{"formula": "the gas-phase protolysis SiF4 + CH3CH2OH → SiF3OCH2CH3 + HF", "xc": "ωB97M-V//ωB97X-D3(BJ)", "reaction enthalpy ΔHr (298 K) [kJ mol⁻¹]": 24.1, "ΔGr at 1 bar and 100 °C [kJ mol⁻¹]": 24.2, "ΔGr at 1 bar and 200 °C [kJ mol⁻¹]": 24.8, "ΔGr at 1 bar and 300 °C [kJ mol⁻¹]": 25.3, "ΔGr at 1 bar and 400 °C [kJ mol⁻¹]": 25.9}